Simulation summary

formula	space group	theory	remark	result
Ba6Ge2F	P21/c	r²SCAN	-	calculated band gap 0.00 eV
K3AmF8	I4/mmm	r²SCAN	-	enthalpy of formation -3.14 eV per atom
KSmSeS	R3m	r2SCAN+rVV10	-	cell volume per atom 28.1 Å³/atom
MgBeSi2As4	I-4	r²SCAN	-	single-crystal elastic constant C11 114 GPa; single-crystal elastic constant C12 50.0 GPa; single-crystal elastic constant C13 54.3 GPa; single-crystal elastic constant C33 114 GPa; single-crystal elastic constant C44 56.5 GPa; single-crystal elastic constant C66 52.4 GPa
BeTe	P-3m1	r2SCAN shifted to the HSE06 gap with spin–orbit coupling	-	calculated absorption onset energy minus bandgap 1.49 eV; direct absorption onset at α = 10 μm⁻¹ 4.37 eV; direct absorption coefficient at 589 nm 0.00 per μm; limiting efficiency of a 0.5-micrometre-thick solar cell based on the direct absorption spectrum 0.4 %
YbCuAl	P-62m	r²SCAN	metallic, and in good metals electrons carry most of the heat	bulk/shear modulus ratio 1.86; longitudinal wave velocity 4.03 km/s; shear sound velocity 2.25 km/s; Debye sound velocity v_D 2.51 km/s; Debye temperature T_D 281 K; glass limit of κ_lat 0.67 W/m·K
Cu2HgSiTeS3	Cm	r²SCAN	-	bulk/shear modulus ratio 2.57; longitudinal wave velocity 4.30 km/s; shear sound velocity 2.17 km/s; Debye sound velocity v_D 2.44 km/s; Debye temperature T_D 262 K; glass limit of κ_lat 0.63 W/m·K
Sc4MgPdGa2	R-3m	r²SCAN	-	cell volume per atom 19.3 Å³/atom